Simulation summary

- regular O atom near the a-HfO2/a-In2O3 interface, 6.5 Å into the amorphous In2O3 from interface 1, total charge +1, reaction: O-H → H on another O, sought towards the channel's middle: HISS + transition-state theory with a kT/h prefactor (remark: one path at one site in one model; the products have a lower arrangement; not checked against measurements) log10 of the zero-point-corrected reverse rate per second (at 125 °C) 8.7, log10 of the zero-point-corrected reverse rate per second (at 400 °C) 10.7
- an N dangling bond (backed by two Si and one Ga) near the interface of Si3N4 on the polar faces of GaN, 1.1 Å into the amorphous Si3N4 from interface 1, the Ga face, (0001), of GaN against Si3N4, total charge 0, reaction: N• + H2 → N-H + H: r2SCAN + transition-state theory with a kT/h prefactor (remark: one path at one site in one model; the released atom ends up bonded, not free; the products have a lower arrangement; not checked against measurements) log10 of the zero-point-corrected reverse rate per second (at 125 °C) -0.9, log10 of the zero-point-corrected reverse rate per second (at 400 °C) 5.0
- V_O near the a-Al2O3/bixbyite-In2O3(001) interface, 2.4 Å into the bixbyite In2O3 from interface 1, total charge 0, reaction: the O vacancy + H2 → 2 H on its cations: HSE06 + transition-state theory with a kT/h prefactor (remark: one path at one site in one model; the products have a lower arrangement; not checked against measurements) log10 of the zero-point-corrected reverse rate per second (at 125 °C) -3.1, log10 of the zero-point-corrected reverse rate per second (at 400 °C) 3.7
- regular O atom near the a-HfO2/a-InGaZnO4 interface, 3.1 Å into the amorphous HfO2 from interface 1, total charge +1, reaction: O-H → H on another O, sought towards the channel's middle: HSE06 + transition-state theory with a kT/h prefactor (remark: one path at one site in one model; not checked against measurements) log10 of the zero-point-corrected reverse rate per second (at 125 °C) 7.2, log10 of the zero-point-corrected reverse rate per second (at 400 °C) 9.8
- regular O atom near the a-Al2O3/a-InGaZn4O7 interface, 6.4 Å into the amorphous InGaZn4O7 from interface 1, total charge +1, reaction: O-H → H on another O, sought towards the channel's middle: HSE06 + transition-state theory with a kT/h prefactor (remark: one path at one site in one model; the products have a lower arrangement; not checked against measurements) log10 of the zero-point-corrected reverse rate per second (at 125 °C) 9.5, log10 of the zero-point-corrected reverse rate per second (at 400 °C) 11.1
- Si DB with Si_2O backbonding near the Al2O3/Si(001) interface, 0.6 Å into the Si from interface 1, the upper (001) face of Si against Al2O3, total charge 0, reaction: Si• + NH3 → Si-NH2 + H: r2SCAN + transition-state theory with a kT/h prefactor (remark: one path at one site in one model; the bonds that change differ from those named; the released atom ends up bonded, not free; not checked against measurements) log10 of the zero-point-corrected reverse rate per second (at 125 °C) 10.5, log10 of the zero-point-corrected reverse rate per second (at 400 °C) 11.7
- near-interface Si dangling bond with three Si neighbours in HfO2/SiO2/Si(001), 0.4 Å into the Si from interface 1, the upper (001) face of Si against SiO2, total charge +1, reaction: Si-H → bare Si + H in a nearby bond: HSE06 + transition-state theory with a kT/h prefactor (remark: one path at one site in one model; the products have a lower arrangement; this method missed its lab check) log10 of the zero-point-corrected reverse rate per second (at 125 °C) 5.8, log10 of the zero-point-corrected reverse rate per second (at 400 °C) 8.9
- oxygen vacancy near the interface between amorphous Al2O3 and ZnO(11-20), 5.5 Å into the ZnO from interface 1, total charge +1, reaction: H in the O vacancy → the vacancy + H on a nearby anion: HISS + transition-state theory with a kT/h prefactor (remark: one path at one site in one model; the products have a lower arrangement; not checked against measurements) log10 of the zero-point-corrected reverse rate per second (at 125 °C) 0.3, log10 of the zero-point-corrected reverse rate per second (at 400 °C) 5.7
- missing O atom near the interface of amorphous SiO2 with amorphous InGaZnO4, 2.2 Å into the amorphous InGaZnO4 from interface 1, total charge +1, reaction: H in the O vacancy → the vacancy + H on a nearby anion: HSE06 + transition-state theory with a kT/h prefactor (remark: one path at one site in one model; an end point may not be fully relaxed; may include a change elsewhere in the stack; the products have a lower arrangement; not checked against measurements) log10 of the zero-point-corrected reverse rate per second (at 125 °C) -1.3, log10 of the zero-point-corrected reverse rate per second (at 400 °C) 4.8
- an O vacancy near the interface of amorphous HfO2 on amorphous In3GaZn2O8, 6.3 Å into the amorphous In3GaZn2O8 from interface 2, total charge +1, reaction: H in the O vacancy → the vacancy + H on a nearby anion: HISS + transition-state theory with a kT/h prefactor (remark: one path at one site in one model; may include a change elsewhere in the stack; the products have a lower arrangement; not checked against measurements) log10 of the zero-point-corrected reverse rate per second (at 125 °C) -2.1, log10 of the zero-point-corrected reverse rate per second (at 400 °C) 4.3
- O vacancy close to the o-Hf0.5Zr0.5O2(100)/a-SiO2 heterointerface, 5.0 Å into the amorphous SiO2 from interface 1, total charge 0, reaction: Si-Si + a free H atom → Si• + H-Si, or a bridge of H: LC-ωPBE + transition-state theory with a kT/h prefactor (remark: one path at one site in one model; may include a change elsewhere in the stack; not checked against measurements) log10 of the zero-point-corrected reverse rate per second (at 125 °C) -2.3, log10 of the zero-point-corrected reverse rate per second (at 400 °C) 4.2
- SiO2 on Si0.75Ge0.25(001) with the in-plane lattice parameter of the Si0.75Ge0.25 fixed to that of Si, Si dangling bond (backed by two Si and one Ge, a model of the Pb1 centre) near the interface, 1.0 Å into the Si0.75Ge0.25 from interface 1, total charge 0, reaction: Si-H + H2O → Si-OH + H2: r2SCAN + transition-state theory with a kT/h prefactor (remark: one path at one site in one model; the products have a lower arrangement; not checked against measurements) log10 of the zero-point-corrected reverse rate per second (at 125 °C) -5.4, log10 of the zero-point-corrected reverse rate per second (at 400 °C) 2.3